Simulation summary

We ran GGA-PBEsol on Pd3Bi (space group Pmmn, No. 59) and found that its theoretical band gap is 0.00 eV.
When Ta2W3Ti2 (space group R-3m, No. 166) (in the unit cell of Ta2W3Mo2) is calculated with HSE06, the theoretical band gap is 0.00 eV.
When RuSn2 (space group I4/mcm, No. 140) (under biaxial strain of +1.6% in the (100) plane, other dimensions fixed) is calculated with HSE06, the theoretical band gap is 0.00 eV.
When LiScSn2O6 (space group R3, No. 146) is calculated with HSE06, the theoretical band gap is 4.37 eV.
When Cu2CoHfSe4 (space group I-42m, No. 121) is calculated with GGA-PBEsol, the theoretical band gap is 0.00 eV.
We ran HSEsol on ZrNbV2Ge2 (space group P4mm, No. 99) and found that its theoretical band gap is 0.00 eV.
When Al3As2Sb (space group I-4m2, No. 119) ((110) in-plane biaxial strain of +0.75%) is calculated with PBEsol+D3(BJ), the theoretical band gap is 1.03 eV.
We ran DD-RSH-CAM on 8H-ZnS (at a pressure of 12 GPa) and found that its theoretical band gap is 4.69 eV. Measurements on ZnS (8H, P63mc) at ambient pressure find a band gap of 3.83 eV.
We ran HSEsol on BaSrPdGa (space group R3m, No. 160) and found that its theoretical band gap is 0.00 eV.
We ran HSE06 on BaGa2O4 (space group P6322, No. 182) and found that its theoretical band gap is 4.80 eV.
When Ba2SrRuSe6 (space group I4/m, No. 87) is calculated with HSE06 (remark: doubtful), the theoretical band gap is 0.74 eV.
We ran HSE06 on MgY4Se7 (space group Cm) (+3% uniaxial strain along [010]) and found that its theoretical band gap is 1.47 eV.
We ran GW (G0W0 from r2SCAN) on Sr2CdO3 (space group Immm, No. 71) and found that its theoretical band gap is 3.26 eV.
When Rb2CsIrO6 (space group Fm-3m, No. 225) is calculated with r²SCAN, the theoretical band gap is 0.61 eV.
We ran HSE06 on BiSb5O8S (space group P1) and found that its theoretical band gap is 2.56 eV.
We ran TASK on ordered CdGe0.5Si0.5N2 (space group I-4, No. 82) and found that its theoretical band gap is 2.24 eV.